Simulation summary

| crystal | symmetry | system | functional | substitutional energy [eV] |
|---|---|---|---|---|
| Zr3TiSeTe7 | P3m1 | Bi substituting for Te (site 6 of 7), 1 in 21 | r²SCAN+rVV10 | 1.66 |